Computed values

With optB88-vdW//rev-vdW-DF2, we obtain for HCHO(ads) → CH₂(ads) + O(ads) on Ru(0001) with 1.3 nm⁻² of preadsorbed 1,5-cyclooctadiene (1.59 nm² cell, cod: 1,5-cyclooctadiene) (remark: not checked against measurements) a reaction energy E_rxn, non-interacting separate adsorbates of -1.00 eV.
With r2SCAN+rVV10//rev-vdW-DF2, we obtain for the dissociation of adsorbed N₂H₄ into 2 adsorbed NH₂ on Ir(111) at a Cp precoverage of 1.9 nm⁻² (1.61 nm² cell) (remark: not checked against measurements; the layer rearranges into a lower form than its reference; the layer has a lower arrangement that the search missed) a reaction energy E_rxn, non-interacting separate adsorbates of -1.04 eV.
With RPBE//rev-vdW-DF2, we obtain for the reaction H2O* → OH* + H* on Rh(111) precovered with 1.9 (MeCp) per nm² (1.57 nm² cell) (remark: not checked against measurements) a reaction energy E_rxn, non-interacting separate adsorbates of 0.35 eV.
With RPBE//r2SCAN+rVV10, we obtain for the etch step H(g) → H (on the site's own Si), with none of the surface's bonds parted (the first reaction of H• near the Si-Si chain bond of (*Si)(*SiF)2SiF) on Si(110), with one F on each top Si atom (1.25 nm² cell) (remark: not checked against measurements) a relative energy of the product (separated reactants = 0) of -0.54 eV.
Calculations on the etch step (*N)(*O)2Si(NH2) + HCl(g) → (*N)(*O)2SiCl + NH3(g) (HCl replacing NH2) on amorphous Si₂N₂O with NH₂, OH and NH surface densities of 1.7, 3.4 and 3.4 nm⁻², respectively (at the Si that starts bonded to O at 1.63, O at 1.64, N at 1.71 and N at 1.72 Å, whose 1.71 Å bond breaks, 1.18 nm² cell) with HSE06-D3(BJ)//r2SCAN+rVV10 (remark: not checked against measurements; its edge-sharing tetrahedra may be unusually reactive; one patch of a glass that a learned potential made; one site of one small amorphous model; the surface is metastable, as it has a lower form) yield an energy of the separated products relative to the separated reactants of -0.44 eV, a relative energy of the adsorbed product state (separated reactants = 0) of -0.99 eV and a desorption energy of the gas-phase product of 0.55 eV.
Calculations on the reaction CHC(CH)O* → CHCO* + CH* on Al/Ru-terminated RuAl(110) with RPBE//rev-vdW-DF2 (remark: not checked against measurements) yield a reaction energy E_rxn, non-interacting separate adsorbates of -0.46 eV.
With r2SCAN+rVV10, we obtain for the reaction NH2* → NH* + H* (ligand's decomposition on a metal; following NH3 → NH2* + H) on clean Pt(111) (1.07 nm² cell) (remark: not checked against measurements; its electronic state is in doubt) a reaction energy ΔE of 0.13 eV and a reaction energy into the product at the optimal site identified of -0.09 eV.
With optB88-vdW//rev-vdW-DF2, we obtain for SiBr₂N(CH₃)₂* → N(CH₃)₂* + SiBr₂* on the Mo/Si-terminated tetragonal MoSi₂(110) surface (remark: not checked against measurements) a reaction energy E_rxn, non-interacting separate adsorbates of -0.14 eV.
With r2SCAN+rVV10//rev-vdW-DF2, we obtain for the CF₃C(O)CHC(CF₂)OH* → CF₂C(O)CHC(CF₃)O* + H* step on the (001) face of Al/Cu-terminated η2-CuAl, indexed with b < c < a (remark: not checked against measurements) a reaction energy E_rxn, non-interacting separate adsorbates of -0.91 eV.
Calculations on the etch step (*C)3Si• + Br2(g) → (*C)3SiBr + Br(g) (the dangling bond taking Br from Br2) on 4H-SiC(0001) with a single hydrogen atom chemisorbed on each first-layer Si atom (0.98 nm² cell) with HSE06-D3(BJ)//r2SCAN+rVV10 (remark: not checked against measurements; on the hexagonally stacked one of this polytype's two terraces; without the halogen atom's spin-orbit coupling) yield an energy of the separated products relative to the separated reactants of -2.12 eV and a relative energy of the adsorbed product state (separated reactants = 0) of -2.47 eV.
With optB88-vdW//rev-vdW-DF2, we obtain for the dissociation of adsorbed CH₃CH₂I to adsorbed CH₃CHI and H on Mo(110) with 2.3 preadsorbed acetylacetonate ligands per nm² (1.75 nm² cell, acac: acetylacetonate) (remark: not checked against measurements; an adsorbed state may be short-lived; the layer has a lower arrangement that the search missed) a reaction energy E_rxn, non-interacting separate adsorbates of 0.25 eV.
With RPBE//rev-vdW-DF2, we obtain for CH₃C(CH)NC* dissociation into CH₃CCH* and CN* on the Ni/Si-terminated NiSi(111) surface (remark: not checked against measurements; the surface itself rearranges) a reaction energy E_rxn, non-interacting separate adsorbates of -0.60 eV.
Calculations on surface decomposition of AlCl₂* to AlCl* + Cl* on the Al termination of NiAl(100) with RPBE//rev-vdW-DF2 (remark: this method puts whole depositions too far uphill) yield a reaction energy E_rxn, non-interacting separate adsorbates of -0.66 eV.
With rev-vdW-DF2, we obtain for the reaction HfH(cyclo[CCHCHCHCH])CpCl* → HfHCpCl* + cyclo[CCHCHCHCH]* on Hf/N-terminated HfN(100) (remark: this method puts whole depositions too far uphill) a reaction energy E_rxn, non-interacting separate adsorbates of 0.64 eV.
With RPBE//rev-vdW-DF2, we obtain for the surface reaction ZrCl₄* + AlCl₃* → AlCl₄* + ZrCl₃* on Al-terminated D0_23-ZrAl₃(110) (remark: this method puts whole depositions too far uphill) a reaction energy E_rxn, non-interacting separate adsorbates of 0.93 eV.
Calculations on the reaction SiH2Cl2* → SiHCl2* + H* on Si-terminated PtSi(011) (axes b < a < c) precovered with 3.8 CH3 per nm² (1.58 nm² cell) with RPBE//rev-vdW-DF2 (remark: not checked against measurements) yield a reaction energy E_rxn, non-interacting separate adsorbates of -1.13 eV.
Calculations on the etch step (*O)2SiF2 + ClF3(g) → (*O)SiF3 + *OClF2 (ClF3 breaking the Si-O back bond; once the site has reacted with 1 HF) on α-cristobalite SiO2(101) with 4.9 F per nm² (1.63 nm² cell) with rev-vdW-DF2//r2SCAN+rVV10 (remark: not checked against measurements) yield a product energy relative to the separated reactants at the best site found of -0.62 eV.
Calculations on the reaction Mo(CO)2* → Mo(CO)* + CO* on Si-terminated Mo5Si3(110) with RPBE//rev-vdW-DF2 (remark: this method puts whole depositions too far uphill) yield a reaction energy E_rxn, non-interacting separate adsorbates of 0.05 eV.
With r2SCAN+rVV10//rev-vdW-DF2, we obtain for the CH₃OH + Br → CH₃O + HBr reaction with all species adsorbed on W(110) (remark: not checked against measurements) a reaction energy E_rxn, non-interacting separate adsorbates of 1.12 eV.
Calculations on the reaction Ga(C2H5)2* → GaC2H5* + H* + C2H4(g) (β-hydride elimination; the group's β H atom goes to a surface Ge atom that is three or more bonds from its site) at the two atoms of one dimer (Ge-Ga(C2H5)2 and Ge-H) on otherwise clean Si(001)-2×1, with its top layer of Ge (2.36 nm² cell) with RPBE//r2SCAN+rVV10 (remark: not checked against measurements; the surface rearranged as it relaxed) yield a reaction energy ΔE with the products at infinite separation of 0.27 eV, an energy of reaction to the adsorbed products, without desorption of 0.28 eV and a desorption energy of the gas-phase product of -0.01 eV.
Calculations on the reaction AlH(dmap)* → AlH* + dmap* on Al/Cu-terminated θ-CuAl2(101) (dmap: 1-dimethylamino-2-propoxide) with r2SCAN+rVV10//rev-vdW-DF2 (remark: this method puts whole depositions too far uphill) yield a reaction energy E_rxn, non-interacting separate adsorbates of 0.70 eV.
Calculations on the surface reaction CH₃CHCH₂* → CH₂CHCH₂* + H* over IrSi(011), Si-terminated, axes b < a < c, with a preadsorbed Si density of 15.3 per nm² (1.57 nm² cell) with RPBE//rev-vdW-DF2 (remark: not checked against measurements; the surface itself rearranges; an adsorbed state may be short-lived; the layer is metastable) yield a reaction energy E_rxn, non-interacting separate adsorbates of 0.13 eV.
With optB88-vdW//rev-vdW-DF2, we obtain for the reaction Ti(N(CH3)2)3(Cp)* → Ti(N(CH3)2)3* + (Cp)* on Si/Ti-terminated C54-TiSi2(131) (axes a < b < c) (remark: this method puts whole depositions too far uphill; an adsorbate's ring lies on the surface, and has nearly left its metal) a reaction energy E_rxn, non-interacting separate adsorbates of -2.69 eV.
Calculations on surface decomposition of PF₃* to PF₂* + F* on the Al termination of Ni₂Al₃(101̄1) with RPBE//rev-vdW-DF2 (remark: not checked against measurements; an adsorbate has partly split) yield a reaction energy E_rxn, non-interacting separate adsorbates of -0.94 eV.